DFT results

At the r2SCAN level, PdLiF$_{2}$ [R$\bar{3}$m, No. 166] shows a resistivity ρ at 300 K of 9 uOhm cm. At the a learned potential, quasi-harmonic to first order, on a structure that the potential relaxed and DFT didn't level, CoYB$_{4}$ [Pbam, No. 55] shows a thermal expansion coefficient along the c axis at 300 K from a machine-learned potential of 10.3 10⁻⁶/K. At the r2SCAN level, Sn$_{2}$PbCa$_{3}$ [P4/mmm, No. 123] shows an atomic volume of 28 Å^3/atom. According to r2SCAN, CuLaPO [P4/nmm, No. 129] has a spin polarization of the current (negative for minority spin) of 0.0 %, a minimum plasma frequency over all directions of 0.65 eV, a maximum directional plasma frequency ω$_{p}$,max of 4.15 eV, a ρλ of 20.0 10⁻¹⁶ Ω m², a product of bulk resistivity and mean free path along the most favourable axis of 13.6 10⁻¹⁶ Ω m² and a highest ρλ among the transport axes of 420.3 10⁻¹⁶ Ω m². According to r2SCAN with independent particles and r2SCAN's gap, at long wavelengths, RhCa$_{2}$H$_{5}$ [I4mm, No. 107] has a zero-frequency birefringence at the independent-particle level of 0.520 and a long-wavelength refractive index (IPA) of 2.67. At the r2SCAN level, ZnMgSiP$_{3}$ [Cc, No. 9] shows a crystallographic density D$_{x}$ of 2.83 g/cm^3, an energy above the convex hull of competing phases of 197 meV per atom, an atomization energy per atom of 3.31 eV per atom and a D(E$_{F}$) of 0.62 per eV per atom. According to HSE06, Ag5SbSe4Br2 [Amm2] has a calculated band gap E$_{g}$ of 1.2 eV. At the r2SCAN+rVV10 level, ZrPbS$_{3}$ [Pnma, No. 62] shows a heat of formation of -1.4 eV per atom. According to r2SCAN, Na3AgSn2O6 [C2/m] has a pressure coefficient of the highest zone-center phonon frequency of 4.33 cm⁻¹ per GPa, a mode Grüneisen parameter γ$_{i}$ for the highest zone-centre optical mode of 0.74, a Raman pressure coefficient ∂ω/∂p (highest-frequency Raman line) of 3.30 cm⁻¹ per GPa, a min. mode Gruneisen parameter at Γ (wavenumbers over 50 cm⁻¹) of 0.57, a hydrostatic bulk modulus of 95 GPa and a highest Γ-point phonon frequency without LO–TO splitting of 554 cm⁻¹. At the HSE06 level, K2MoO4(CO2) [C2] shows a calculated minimum vertical gap between the valence and conduction bands of 6.15 eV. According to r2SCAN, Li2GeS3 [Imm2] has an atomic volume of 20 Å^3/atom. According to HSE06, Cd2(BF4)As [P212121] has a calculated minimum vertical gap between the valence and conduction bands of 2.92 eV. According to r2SCAN, MgVFe4Si2 [P4/mmm] has a crystallographic density D$_{x}$ of 6.70 g/cm^3, an energy above the convex hull of competing phases of 137 meV per atom, an atomization energy per atom of 4.44 eV per atom and a D(E$_{F}$) of 0.58 per eV per atom. According to PBEsol, NiHgIn4 [Cmmm] has a crystallographic density D$_{x}$ of 8.84 g/cm^3 and a D(E$_{F}$) of 0.24 per eV per atom. At the r2SCAN, from the optical spectrum level, Sc$_{4}$CI$_{5}$ [C2/m, No. 12] shows a plasma frequency of the conduction electrons of 1.55 eV. At the r2SCAN level, Sr$_{4}$Sb$_{2}$O [I4mm, No. 107] shows an atomic volume of 31 Å^3/atom.